First-principles data

Formula  Symmetry  System  Method  Result
rhombohedral Pt6Te5S  R32  fixed Pd6Te5S cell  GGA-PBEsol  N(E) within ~0.4 eV of EF 0.540 states/eV per atom
cubic P2Ir2O7  Fd-3m  -  GGA-PBEsol  formation energy from the elements -0.8 eV/atom
rhombohedral CsTmS2  R-3m  -  GGA-PBEsol  maximum site-projected spin moment 1.640 Bohr magnetons
rhombohedral CsIn4I5  R-3m  -  PET-OMat-S (machine-learned potential)  formation energy from the elements -0.8 eV/atom
triclinic SrMg3PbN4  P-1  P1 atomic arrangement with 27% mixed pairs  PET-MAD-S 1.6+D3(BJ) (machine-learned potential)  mean atomic volume 14 A^3/atom
TiFeCoAl  F-43m  -  GGA-PBEsol  longitudinal sound speed in the polycrystalline material 7.592 km/s; transverse wave speed cT in a polycrystalline solid 4.474 km/s; ΘD (elastic) 648.4 K
tetragonal SnIn2Se2Te2  I-4m2  -  MACE-MPA-0 (machine-learned potential)  mean atomic volume 30 A^3/atom
GaAl4P4As  R3m  -  HSE06  computed Eg 2.1 eV